Computed values

WC gives Sc2Ti2SiGe (Imma) a density of states within about 0.4 eV of the Fermi level of 0.914 states/eV per atom.
rev-vdW-DF2 predicts that a neutral Ga vacancy (7-fold site) in CaPdGa11 (P-1) (26-atom cell) has a density of states within about 0.4 eV of the Fermi level of 0.367 states/eV per atom.